First-principles data

[DD-PBE0 on HSE06 geometries] α-gallium nitride, Be–Mn complex (Be_Ga–Mn_Ga), charge +1, spin 1, about Cs symmetry, nucleus: Be with 3 N at 1.73 Å, part of the defect, 3.43 Å from the atom with the most spin: isotropic ⁹Be HFCC a_iso = -0.23 MHz, axial component b of the beryllium-9 hyperfine tensor (A∥ = A_iso + 2b) = -0.29 MHz, ⁹Be quadrupole coupling constant = 1.83 MHz, Voronoi spin population of the atom = 0.006 electrons
[DFT-HSE06] 4H-silicon carbide (space group P6₃mc), Be–N complex (Be_Si–N_C), 4H polytype, charge 0, spin 1/2, on the hexagonal site of C and the hexagonal site of Si, about Cs symmetry, nucleus: Be with 2 C at 1.81 to 1.82 Å and 1 N at 1.89 Å, part of the defect, 2.22 Å from the atom with the most spin: isotropic ⁹Be HFCC a_iso = 4.12 MHz, axial component b of the beryllium-9 hyperfine tensor (A∥ = A_iso + 2b) = -1.67 MHz, Voronoi spin population of the atom = 0.064 electrons, net s-electron spin within the atom's projector augmented-wave sphere = -0.002 electrons, l = 1 component of the spin population in the atom's PAW sphere = 0.028 electrons